Computed values

With PBE (216 sites) and PyCCE, we obtain for NV⁻ in diamond at (+0.5, +0.5, 0)% strain, 0.5% ¹³C an A_iso(¹³C, C1) of 117 MHz, a nuclear-spin memory qubits per defect center of 0.176, a Ramsey decay time of 3.96 µs and a spin-echo decoherence time T2 of 1.95 ms.